Computed values

At the r2SCAN ΔSCF on r2SCAN+rVV10 geometries level, a surface Zr atom (bonded to 6 O, and to F of the adsorbate; 1.6 Å below the adsorbate-free surface's top heavy atom; one of 3 alike) beside the adsorbed product of the step WF5* → WF4* + F* (earlier: WF6 dissociates at its bond to F) on bare, unpassivated (1̄11) surface of the monoclinic polymorph of ZrO₂ (coverage 0.75 per nm²) (remark: its lab check passed, but had no case like this; its calibration, in a metal, may not carry over; the product may have lower forms; less sure for a transition metal in a compound) shows a Zr 3d5/2 binding energy (referenced to the vacuum level of the adsorbate-free surface, calibrated to one measured line) of 187.04 eV. According to HSE06 ΔSCF on r2SCAN+rVV10 geometries, a Zr atom (bonded to 3 N and 5 C, and to F of the surface) of intact adsorbed ZrCp(NMe2)3 on F-terminated Si(100)-(2×1) (one F per dimer atom) (coverage 0.85 per nm²) (remark: its lab check passed, but had no case like this; its calibration, in a metal, may not carry over; at best metastable, as a reacted form is lower; less sure for a transition metal in a compound) has a Zr 3d5/2 binding energy (referenced to the vacuum level of the adsorbate-free surface, calibrated to one measured line) of 186.74 eV. At the r2SCAN ΔSCF on r2SCAN+rVV10 geometries level, a Zr atom (in C4H12N2Zr; bonded to 2 N, and to 3 O of the surface) of the adsorbed product of the step O-H* + O-Zr(NMe2)3* → (O)2Zr(NMe2)2* + HNMe2 (earlier: Zr(NMe2)4 binds at O-H and loses NMe2 as HNMe2) on hydroxylated (0001) slab of hexagonal La₂O₃ (OH coverage: 10.0 nm⁻²) (coverage 0.83 per nm²) (remark: its lab check passed, but had no case like this; one of several forms of this termination; the surface is metastable, as it has a lower form; its calibration, in a metal, may not carry over; the product may have lower forms; a little less sure, as it converged slowly; less sure for a transition metal in a compound) shows a Zr 3d5/2 binding energy (referenced to the vacuum level of the adsorbate-free surface, calibrated to one measured line) of 183.72 eV. At the PBEsol ΔSCF on r2SCAN+rVV10 geometries level, a Zr atom (bonded to 4 Cl, and to 3 O of the surface) of intact adsorbed ZrCl4 on hydroxylated MgO(111), with 13.1 bridging OH per nm² (coverage 1.09 per nm²) (remark: its lab check passed, but had no case like this; its calibration, in a metal, may not carry over; less sure for a transition metal in a compound) shows a Zr 3d5/2 binding energy (referenced to the vacuum level of the adsorbate-free surface, calibrated to one measured line) of 184.61 eV. According to r2SCAN ΔSCF on r2SCAN+rVV10 geometries, a Zr atom (in C8H25N4Zr; bonded to 4 N, and to 2 O of the surface) of reacted Zr(NMe2)4 (turned into C8H25N4Zr (with H from the slab, on O)) on a-Al₂O₃ (7.2 OH/nm²) (coverage 0.45 per nm²) (remark: its lab check passed, but had no case like this; one small patch, and a learned potential made the glass; the surface is metastable, as it has a lower form; its calibration, in a metal, may not carry over; other products may be lower; less sure for a transition metal in a compound) has a Zr 3d5/2 binding energy (referenced to the vacuum level of the adsorbate-free surface, calibrated to one measured line) of 185.37 eV. At the HSE06 ΔSCF on r2SCAN+rVV10 geometries level, a Zr atom (in Cl3Zr; bonded to 3 Cl, and to 3 O of the surface) of the adsorbed product of the step O-H* + ZrCl4 → O-ZrCl3* + HCl on hydroxylated wurtzite ZnO(101̄0) bearing terminal OH, bridging OH and H₂O at 3.0, 3.0 and 3.0 per nm² respectively (coverage 0.75 per nm²) (remark: its lab check passed, but had no case like this; its calibration, in a metal, may not carry over; the product may have lower forms; less sure, as electrons probably drifted into a level that the hole pulls down; less sure for a transition metal in a compound) shows a Zr 3d5/2 binding energy (referenced to the vacuum level of the adsorbate-free surface, calibrated to one measured line) of 187.03 eV. At the HSE06 ΔSCF on r2SCAN+rVV10 geometries level, a Zr atom (bonded to 4 N, and to 2 Ge of the surface) of intact adsorbed Zr(NMe2)4 on bare (100)-oriented germanium surface with asymmetric dimers in a primitive (2×2) pattern (coverage 0.78 per nm²) (remark: its lab check passed, but had no case like this; its calibration, in a metal, may not carry over; less sure, as electrons probably drifted into a level that the hole pulls down; less sure for a transition metal in a compound) shows a Zr 3d5/2 binding energy (referenced to the vacuum level of the adsorbate-free surface, calibrated to one measured line) of 185.73 eV.